Relaxed structures from a DFT study of these cases:
- a 2-atom Ti cluster on 4H-SiC(0001), with one H on each top Si atom
- a single Ti adatom on 4H-SiC(0001), with one H on each top Si atom
- a 3-atom Ti cluster on 4H-SiC(0001), with one H on each top Si atom

They can include metastable forms and reference structures, such as a clean host or a free molecule. Learned potentials proposed many of the starting structures, and made any amorphous part.

A slab (C48H24Si48Ti, net moment 2 μB), relaxed in r2SCAN+rVV10 with the first 36 atoms held:
121
Lattice="10.6518 0 0 -5.3259 9.2248 0 0 0 29.3" pbc="T T F"
H 0 0 2
H 5.326 0 2
H 2.663 1.537 2
H 7.989 1.537 2
H 0 3.075 2
H 5.326 3.075 2
H -2.663 4.612 2
H 2.663 4.612 2
H 0 6.15 2
H 5.326 6.15 2
H -2.663 7.687 2
H 2.663 7.687 2
C 0 0 3.098
C 5.326 0 3.098
C 2.663 1.537 3.098
C 7.989 1.537 3.098
C 0 3.075 3.098
C 5.326 3.075 3.098
C -2.663 4.612 3.098
C 2.663 4.612 3.098
C 0 6.15 3.098
C 5.326 6.15 3.098
C -2.663 7.687 3.098
C 2.663 7.687 3.098
Si 3.551 0 3.729
Si 8.876 0 3.729
Si 0.888 1.537 3.729
Si 6.214 1.537 3.729
Si -1.775 3.075 3.729
Si 3.551 3.075 3.729
Si 0.888 4.612 3.729
Si 6.214 4.612 3.729
Si -1.775 6.15 3.729
Si 3.551 6.15 3.729
Si -4.438 7.687 3.729
Si 0.888 7.687 3.729
C 3.551 0.001 5.616
C 8.876 0 5.617
C 0.887 1.537 5.616
C 6.214 1.538 5.616
C -1.776 3.075 5.617
C 3.551 3.075 5.616
C 0.887 4.612 5.616
C 6.214 4.612 5.616
C 3.551 6.149 5.616
C -1.775 6.15 5.617
C -4.438 7.687 5.616
C 0.888 7.688 5.616
Si 5.326 0.001 6.246
Si 2.663 1.539 6.245
Si 7.988 1.538 6.245
Si 0 3.075 6.244
Si 5.326 3.075 6.247
Si 2.663 4.611 6.245
Si 7.988 4.612 6.245
Si 5.326 6.149 6.246
Si 0 6.151 6.244
Si -2.662 7.688 6.244
Si 2.664 7.686 6.244
Si -5.326 9.224 6.244
C 5.326 0.002 8.129
C 2.662 1.539 8.126
C 7.987 1.538 8.132
C 0 3.075 8.129
C 5.327 3.075 8.13
C 2.662 4.611 8.126
C 7.988 4.612 8.132
C 5.326 6.148 8.129
C 0.001 6.152 8.127
C -2.662 7.689 8.128
C 2.664 7.686 8.128
C -5.325 9.223 8.127
Si 1.777 0.002 8.763
Si -0.884 1.535 8.757
Si 4.437 1.542 8.772
Si 1.777 3.075 8.765
Si 7.094 3.075 8.771
Si -0.884 4.615 8.757
Si 4.437 4.608 8.772
Si 1.777 6.148 8.763
Si -3.552 6.154 8.758
Si -0.886 7.69 8.764
Si 4.44 7.684 8.764
Si 1.774 9.221 8.757
C -0.877 1.531 10.654
C 4.43 1.538 10.652
C 1.773 3.075 10.658
C 7.113 3.075 10.664
C -0.877 4.619 10.654
C 4.43 4.612 10.652
C -3.55 6.154 10.656
C 1.775 6.152 10.655
C -0.884 7.692 10.657
C 4.442 7.683 10.657
C -3.551 9.223 10.654
C 1.776 9.221 10.656
Si 8 1.528 11.206
Si -2.652 4.622 11.206
Si 5.32 0.017 11.278
Si 2.665 1.536 11.276
Si 0.002 3.075 11.275
Si 2.665 4.614 11.276
Si 5.32 6.133 11.278
Si 0.007 6.161 11.273
Si -2.658 7.693 11.272
Si 2.668 7.682 11.272
Si -5.319 9.214 11.273
Si 5.292 3.075 11.396
H 5.332 0.006 12.77
H 2.656 1.534 12.766
H 8.029 1.496 12.76
H -0.013 3.075 12.767
H 2.656 4.616 12.766
H -2.622 4.653 12.761
H 5.331 6.145 12.77
H 0 6.152 12.764
H -2.661 7.686 12.762
H 2.666 7.69 12.763
H 5.326 9.222 12.764
Ti 6.986 3.073 13.252
H 6.8 3.067 15

A slab (C48H24Si48Ti, net moment 2 μB), relaxed in PBEsol with the first 36 atoms held:
121
Lattice="10.6518 0 0 -5.3259 9.2248 0 0 0 29.3" pbc="T T F"
H 0 0 2
H 5.326 0 2
H 2.663 1.537 2
H 7.989 1.537 2
H 0 3.075 2
H 5.326 3.075 2
H -2.663 4.612 2
H 2.663 4.612 2
H 0 6.15 2
H 5.326 6.15 2
H -2.663 7.687 2
H 2.663 7.687 2
C 0 0 3.098
C 5.326 0 3.098
C 2.663 1.537 3.098
C 7.989 1.537 3.098
C 0 3.075 3.098
C 5.326 3.075 3.098
C -2.663 4.612 3.098
C 2.663 4.612 3.098
C 0 6.15 3.098
C 5.326 6.15 3.098
C -2.663 7.687 3.098
C 2.663 7.687 3.098
Si 3.551 0 3.729
Si 8.876 0 3.729
Si 0.888 1.537 3.729
Si 6.214 1.537 3.729
Si -1.775 3.075 3.729
Si 3.551 3.075 3.729
Si 0.888 4.612 3.729
Si 6.214 4.612 3.729
Si -1.775 6.15 3.729
Si 3.551 6.15 3.729
Si -4.438 7.687 3.729
Si 0.888 7.687 3.729
C 3.551 0 5.618
C 8.877 0 5.618
C 0.887 1.537 5.617
C 6.214 1.537 5.617
C -1.775 3.075 5.619
C 3.551 3.075 5.617
C 0.887 4.612 5.617
C 6.214 4.612 5.617
C -1.775 6.149 5.618
C 3.551 6.149 5.618
C -4.438 7.687 5.617
C 0.888 7.687 5.617
Si 0.001 -0.001 6.246
Si 5.327 0.001 6.248
Si 2.663 1.538 6.247
Si 7.988 1.538 6.247
Si 0 3.075 6.246
Si 5.326 3.075 6.248
Si 2.663 4.611 6.247
Si 7.988 4.612 6.247
Si 5.327 6.149 6.248
Si 0.001 6.15 6.246
Si -2.662 7.688 6.247
Si 2.664 7.686 6.247
C 5.327 0.002 8.133
C 2.662 1.539 8.129
C 7.987 1.538 8.136
C 0 3.075 8.133
C 5.326 3.075 8.131
C 2.662 4.611 8.129
C 7.987 4.611 8.136
C 5.327 6.148 8.133
C 0.001 6.152 8.131
C -2.661 7.689 8.132
C 2.665 7.685 8.132
C -5.325 9.223 8.131
Si 1.778 0.002 8.766
Si -0.884 1.535 8.761
Si 4.437 1.542 8.773
Si 1.777 3.075 8.768
Si 7.093 3.075 8.774
Si -0.884 4.614 8.761
Si 4.437 4.608 8.773
Si 1.778 6.148 8.767
Si -3.551 6.154 8.762
Si -0.885 7.691 8.77
Si 4.441 7.684 8.77
Si 1.775 9.221 8.763
C -0.876 1.53 10.659
C 4.43 1.54 10.655
C 1.772 3.075 10.662
C 7.105 3.075 10.668
C -0.876 4.619 10.659
C 4.429 4.609 10.655
C -3.548 6.155 10.662
C 1.776 6.151 10.66
C -0.881 7.695 10.663
C 4.444 7.679 10.663
C -3.55 9.223 10.66
C 1.778 9.219 10.662
Si 7.999 1.531 11.209
Si -2.652 4.618 11.209
Si 5.324 0.021 11.286
Si 2.664 1.537 11.28
Si -0.001 3.075 11.284
Si 2.664 4.612 11.28
Si 5.324 6.128 11.287
Si 0.007 6.161 11.28
Si -2.656 7.694 11.279
Si 2.67 7.68 11.279
Si -5.319 9.213 11.279
Si 5.292 3.075 11.385
H 5.332 0.016 12.791
H 2.659 1.537 12.783
H 8.031 1.508 12.787
H -0.012 3.075 12.788
H -2.621 4.641 12.787
H 2.659 4.613 12.783
H 5.332 6.133 12.791
H 0.001 6.154 12.783
H -2.659 7.689 12.782
H 2.667 7.685 12.782
H 5.327 9.221 12.783
Ti 6.999 3.075 13.195
H 6.821 3.075 14.94

A slab (C48H24Si48Ti, net moment 2 μB), relaxed in rev-vdW-DF2 with the first 36 atoms held:
121
Lattice="10.6518 0 0 -5.3259 9.2248 0 0 0 29.3" pbc="T T F"
H 0 0 2
H 5.326 0 2
H 2.663 1.537 2
H 7.989 1.537 2
H 0 3.075 2
H 5.326 3.075 2
H -2.663 4.612 2
H 2.663 4.612 2
H 0 6.15 2
H 5.326 6.15 2
H -2.663 7.687 2
H 2.663 7.687 2
C 0 0 3.098
C 5.326 0 3.098
C 2.663 1.537 3.098
C 7.989 1.537 3.098
C 0 3.075 3.098
C 5.326 3.075 3.098
C -2.663 4.612 3.098
C 2.663 4.612 3.098
C 0 6.15 3.098
C 5.326 6.15 3.098
C -2.663 7.687 3.098
C 2.663 7.687 3.098
Si 3.551 0 3.729
Si 8.876 0 3.729
Si 0.888 1.537 3.729
Si 6.214 1.537 3.729
Si -1.775 3.075 3.729
Si 3.551 3.075 3.729
Si 0.888 4.612 3.729
Si 6.214 4.612 3.729
Si -1.775 6.15 3.729
Si 3.551 6.15 3.729
Si -4.438 7.687 3.729
Si 0.888 7.687 3.729
C 3.551 0 5.624
C 8.877 0 5.625
C 0.888 1.537 5.624
C 6.214 1.538 5.624
C -1.775 3.075 5.625
C 3.551 3.075 5.624
C 0.888 4.612 5.624
C 6.214 4.612 5.624
C -1.775 6.15 5.625
C 3.551 6.149 5.624
C -4.438 7.686 5.624
C 0.888 7.688 5.624
Si 5.327 0.001 6.26
Si 2.663 1.538 6.26
Si 7.988 1.537 6.259
Si 0.001 3.075 6.258
Si 5.326 3.075 6.261
Si -2.664 4.612 6.259
Si 2.663 4.611 6.26
Si 5.327 6.149 6.26
Si 0.001 6.151 6.258
Si -2.662 7.688 6.259
Si 2.664 7.686 6.259
Si -5.325 9.224 6.258
C 2.662 1.539 8.148
C 0 3.075 8.15
C 5.326 3.075 8.15
C 2.662 4.611 8.148
C 0.001 6.152 8.148
C -2.661 7.689 8.15
C 2.665 7.685 8.15
C -5.325 9.222 8.148
C 5.327 0.002 8.15
C 7.988 1.537 8.153
C -2.664 4.612 8.153
C 5.327 6.148 8.15
Si 1.778 0.002 8.79
Si -0.883 1.535 8.783
Si 4.437 1.542 8.798
Si 1.777 3.075 8.791
Si 7.094 3.075 8.794
Si -0.884 4.614 8.783
Si 4.437 4.607 8.798
Si 1.778 6.148 8.789
Si -3.551 6.154 8.784
Si -0.885 7.69 8.791
Si 4.441 7.684 8.791
Si 1.774 9.22 8.784
C -0.876 1.531 10.687
C 4.431 1.539 10.686
C 1.773 3.075 10.691
C 7.109 3.075 10.694
C -0.876 4.618 10.687
C 4.431 4.611 10.686
C -3.549 6.154 10.689
C 1.776 6.152 10.689
C -0.883 7.693 10.691
C 4.443 7.681 10.691
C -3.551 9.223 10.689
C 1.777 9.22 10.689
Si 7.999 1.531 11.243
Si -2.652 4.619 11.243
Si 5.322 0.018 11.32
Si 2.665 1.536 11.316
Si 0.002 3.075 11.317
Si 2.665 4.613 11.316
Si 5.322 6.132 11.32
Si 0.007 6.16 11.315
Si -2.657 7.692 11.314
Si 2.669 7.682 11.314
Si -5.319 9.214 11.315
Si 5.295 3.075 11.433
H 5.332 0.006 12.821
H 2.658 1.534 12.815
H 8.032 1.502 12.811
H -0.011 3.075 12.818
H -2.62 4.647 12.811
H 2.658 4.615 12.815
H 5.332 6.143 12.821
H -0.002 6.151 12.815
H -2.66 7.684 12.814
H 2.666 7.69 12.814
H 5.324 9.223 12.815
Ti 6.985 3.074 13.293
H 6.744 3.072 15.036
